Calculated properties

Formula & Space group & Theory & Result \\
\hline
NiCu5Au4 & P4/mmm & DFT (r2SCAN) & Ni 3d projected DOS at the Fermi level (states/eV per Ni atom) 0.73; Cu 3d projected DOS at the Fermi level (states/eV per Cu atom) 0.11; Au 5d projected DOS at the Fermi level (states/eV per Au atom) 0.086 \\
Cl₃FPdRb₂ & Amm2, No. 38 & r2SCAN+rVV10 & m*_DOS (electrons) 2.0 m_0; electron effective density of states (Nc) at 300 K 6.9e+19 cm^-3; splitting between the lowest and second-lowest conduction bands 3.80 eV; effective hole mass 3.7 m_0; density-of-states mass md* for holes 11 m_0; 300 K effective density of valence-band states NV 9e+20 cm^-3 \\
Br₁₂Mg₃Tl₅ & P6̄2m, No. 189 & r2SCAN+rVV10 & T_lum (film thickness 10 nm) 95 %; hyperbolic bandwidth 0.00 eV; ⟨ε2^inter⟩ (800–2500 nm) 1.7 \\
BaCs₂Cu₂F₇ & I4/mmm, No. 139 & DFT (r2SCAN) & total magnetic moment per atom 0.00 Bohr magnetons per atom \\
AsCaO₃ & P1̄, No. 2 & DFT (r2SCAN) & energy above the hull (EAH) 0.0 meV atom⁻¹; atomization energy per atom 5.00 eV/atom; calculated density 3.74 g cm⁻³ \\
Heusler Co₂ScSn & - & DFT (r2SCAN) & elastic tensor component C11 222 GPa; elastic tensor component C12 78.7 GPa; elastic tensor component C44 99.7 GPa \\
Ba2Ag5AmS6 & C2/m & DFT (r2SCAN) & saturation magnetization 0.21 T; spin polarization P at the Fermi energy 100 % \\
Ca4GaSnN2 & Amm2 & DFT (r2SCAN) & elastic tensor component C44 28.3 GPa; elastic tensor component C55 48.7 GPa; elastic tensor component C66 35.6 GPa \\
ErPt₂Si₂ & P4/nmm, No. 129 & DFT (r2SCAN) & volume per atom 16.9 A^3/atom \\
LaPuO2I2 & P4mm & r2SCAN+rVV10 shifted to the HSE06 gap & RI at 589 nm (polarization ⊥ c) 2.14; refractive index nc at 589 nm 2.04 \\
C₂InNb₄Se & P6̄m2, No. 187 & DFT (r2SCAN) & volume per atom 15.3 A^3/atom \\
Nb₂S₃Se & P3m1, No. 156 & r2SCAN+rVV10 & abs. cross section per particle volume (small sphere in water, 400–700 nm) 6.2 μm²/μm³; abs. cross section per particle volume (small sphere in water, 700–1350 nm) 3.3 μm²/μm³ \\